harmonic transition-state theory on RPBE//rev-vdW-DF2 gives the surface step N$_2$H$_4$* + CH$_3$O* → CH$_3$OH* + NH$_2$NH* on the Hf/N-terminated (100) face of HfN a log₁₀(k_−1/s⁻¹), reverse step, per site with θ = 1 for each reacting adsorbate, T = 300 °C of 11.9.
harmonic transition-state theory on rev-vdW-DF2 predicts that the reaction Ru(cyclo[CCHCHCHCH])(Cp)* → Ru(Cp)* + cyclo[CCHCHCHCH]* on Al/Ru-terminated RuAl(110) (remark: this method missed its lab check on barriers; the barrier may be too low, as DFT didn't follow the whole path) has a log₁₀(k_−1/s⁻¹), reverse step, per site with θ = 1 for each reacting adsorbate, T = 300 °C of 7.7.
harmonic transition-state theory on RPBE//rev-vdW-DF2 predicts that the reaction SiH4* + Cl* → SiH3* + HCl* on Si-terminated IrSi(011) (axes b < a < c) precovered with 8.9 Cl per nm² (in-plane cell area 1.57 nm²) (remark: DFT didn't follow the whole path; may be too fast, as any rise to the separated fragments isn't counted) has a log₁₀(k_−1/s⁻¹), reverse step, per site with θ = 1 for each reacting adsorbate, T = 300 °C of -7.1.
harmonic transition-state theory on RPBE//rev-vdW-DF2 predicts that Al(acac)(CH$_3$)$_2$(ads) → Al(acac)(CH$_3$)(ads) + CH$_3$(ads) on Ni(111) (acac: acetylacetonate) (remark: DFT didn't follow the whole path) has a log₁₀(k_−1/s⁻¹), reverse step, per site with θ = 1 for each reacting adsorbate, T = 300 °C of 4.6 and a log10 of the reaction probability per gas-surface collision at 300 °C of -20.9.